PET-OMAD-S (machine-learned potential) run on cesium strontium bromide (CsSrBr₃) (No. 62), (100) face, 16.8 Å thick layer finished: surface energy = 0.20 J/m2
optB88-vdW run on TaNbC(112̄0) surface (No. 156), 7.8 Å thick layer (remark: doubtful: it includes the strain energy of another functional's geometry) finished: surface energy = 3.37 J/m2
SevenNet-l3i5 (machine-learned potential) run on hexagonal Ni₃Sn(0001) surface, 10.6 Å thick layer finished: surface energy = 1.29 J/m2
DFT (PBE) run on MoGeSi(110) surface (No. 107), 7.0 Å thick layer finished: surface energy = 1.88 J/m2
PBE+D3(BJ) run on zinc-blende magnesium selenide(110) surface, 6.3 Å thick layer (remark: doubtful: it includes the strain energy of another functional's geometry) finished: surface energy = 0.71 J/m2
rev-vdW-DF2 run on rock-salt zirconium mononitride(001) surface (No. 225), 11.4 Å thick layer (remark: doubtful: it includes the strain energy of another functional's geometry) finished: surface energy = 1.72 J/m2
r2SCAN+D3(BJ)+SOC run on B2 RuAl (Pm-3m), (110) surface, 6.4 Å film (remark: doubtful: it includes the strain energy of another functional's geometry) finished: surface energy = 2.82 J/m2
PET-OMat-S (machine-learned potential) run on PtNi₃Al₄(110) surface (No. 123), 6.1 Å thick layer finished: surface energy = 1.40 J/m2
DFT (PBEsol) run on Sb₄S₃Te₃(010) surface (No. 8), 8.2 Å thick layer finished: surface energy = 0.26 J/m2
PBE+D3(BJ) run on AgLiS(100) surface (No. 63), 6.8 Å thick layer (remark: doubtful: it includes the strain energy of another functional's geometry) finished: surface energy = 0.61 J/m2
PW91 run on RuRhAl₂(110) surface (No. 123), 4.2 Å thick layer (remark: doubtful: it includes the strain energy of another functional's geometry) finished: surface energy = 2.20 J/m2
PET-OMat-S (machine-learned potential) run on full-Heusler TiCo₂Sn(110) surface, 4.2 Å thick layer finished: surface energy = 1.46 J/m2
DFT (PBE) run on nickel trialuminide (NiAl₃) (No. 12), (010) face, 6.9 Å thick layer (remark: doubtful: it includes the strain energy of another functional's geometry) finished: surface energy = 1.13 J/m2
DFT (PBEsol) run on palladium monoselenide (PdSe) (No. 194), (101̄0) face, 6.6 Å thick layer finished: surface energy = 0.55 J/m2
PBE+D3 run on PbSnOF2 (Pmmn), (100) surface, 11.9 Å film (remark: doubtful: it includes the strain energy of another functional's geometry) finished: surface energy = 0.41 J/m2
MEAM (force field) run on Co₃Pd(110) surface (No. 47), 4.1 Å thick layer finished: surface energy = 1.96 J/m2
r2SCAN meta-GGA run on WSiC₂(010) surface (No. 31), 13.3 Å thick layer (remark: doubtful: it includes the strain energy of another functional's geometry) finished: surface energy = 2.92 J/m2
PET-OMat-S (machine-learned potential) run on hcp Zn (P63/mmc), (10-10) surface, 6.8 Å film finished: surface energy = 0.48 J/m2; vs experiment: Zn (P63/mmc): mean surface energy = 0.83 J/m² (solid at melting point)
DFT (PBE) run on L11 CuNi(112̄0) surface (No. 166), 7.4 Å thick layer (remark: doubtful: it includes the strain energy of another functional's geometry) finished: surface energy = 1.99 J/m2
PET-OMAD-S (machine-learned potential) run on Si₅C₃Ge₂(100) surface (No. 5), 7.6 Å thick layer finished: surface energy = 1.70 J/m2
MEAM (force field) run on B20 AlPt(001) surface, 9.7 Å thick layer finished: surface energy = 1.40 J/m2
DFT (PBEsol) run on Zn₂Al₃(010) surface (No. 71), 21.3 Å thick layer finished: surface energy = 1.05 J/m2
DFT (PBEsol) run on GeSiO₄(001) surface (No. 13), 7.0 Å thick layer (remark: doubtful: it includes the strain energy of another functional's geometry) finished: surface energy = 2.11 J/m2
DFT (PBEsol) run on Nb₂TaCN₂(110) surface (No. 107), 4.4 Å thick layer finished: surface energy = 1.46 J/m2
PET-OMat-S (machine-learned potential) run on CrGeTe₂(101̄0) surface (No. 164), 14.4 Å thick layer finished: surface energy = 0.18 J/m2
DFT (PBE) run on Si₂CN₄(100) surface (No. 41), 11.0 Å thick layer (remark: doubtful: it includes the strain energy of another functional's geometry) finished: surface energy = 1.19 J/m2
DFT (PBEsol) run on NaSi2N3 (Cmc21), (110) surface, 4.8 Å film finished: surface energy = 1.42 J/m2
LDA+U run on delafossite copper indium oxide(112̄0) surface, 5.0 Å thick layer (remark: doubtful: it includes the strain energy of another functional's geometry) finished: surface energy = 1.24 J/m2
PW91 run on InGaN₂(112̄0) surface (No. 160), 6.8 Å thick layer (remark: doubtful: it includes the strain energy of another functional's geometry) finished: surface energy = 1.30 J/m2
DFT (PBE) run on FeAl (Pm-3m), (110) surface, 8.0 Å film (remark: doubtful: it includes the strain energy of another functional's geometry) finished: surface energy = 1.93 J/m2
LDA+U run on zinc telluride (ZnTe) (No. 216), (110) face, 10.7 Å thick layer (remark: doubtful: it includes the strain energy of another functional's geometry) finished: surface energy = 0.46 J/m2; vs experiment: surface energy = 0.56 J/m² ((110) face, fracture energy, fracture experiments)
DFT (PBEsol) run on NaTl-type LiZn (Fd-3m), (111) surface, 14.0 Å film finished: surface energy = 1.52 J/m2